DFT results

Compound & Case & Method & Remark & low end of the range for log10 of the rate of uptake on Cl-capped SiGe normalised to that on SiO2 at 400 °C & low end of the range for log10 of the rate of uptake on Cl-capped SiGe normalised to that on SiO2 at 500 °C & low end of the range for log10 of the rate of uptake on Cl-capped SiGe normalised to that on SiO2 at 600 °C & Upper limit at 400 °C of the common logarithm of the rate of uptake on SiGe with Cl termination normalised to that on SiO2 & Upper limit at 500 °C of the common logarithm of the rate of uptake on SiGe with Cl termination normalised to that on SiO2 & Upper limit at 600 °C of the common logarithm of the rate of uptake on SiGe with Cl termination normalised to that on SiO2 \\
\hline
Si0.5Ge0.5(100)-(2×1), with one Cl on each dimer atom versus amorphous SiO2 with 4.1 OH per nm² & initial uptake of BCl3 with no inhibitor, precursor at 10 Pa & transition-state theory on optB88-vdW//r²SCAN+rVV10 (no better than guessing on published processes) & r2SCAN+rVV10 missed its lab check on sticking probabilities; first steps on ideal surfaces, not a film's selectivity; one patch of a glass that a learned potential made; the limits are for a further step that takes 1 s or no time; the slab has a lower form; this approach missed its lab check on selectivity & -22.4 & -21.2 & -20.3 & -13.8 & -12.0 & -10.5 \\